Simulation summary

We ran r2SCAN on Ca on Al's site next to Y on Al's site in α-Al2O3 (R-3c) (charge -1) (remark: such values missed their lab check, which had only other elements) and found that its defect-induced change in the 2p binding energy of one aluminum atom 2.3 Å from the center of the defect (initial-state model, relative to the perfect crystal) is -0.58 eV, its defect-induced change in the 2p binding energy of one aluminum atom 2.5 Å from the center of the defect (initial-state model, relative to the perfect crystal) is -0.62 eV and its defect-induced change in the 2p binding energy of one aluminum atom 4.1 Å from the center of the defect (initial-state model, relative to the perfect crystal) is -0.55 eV.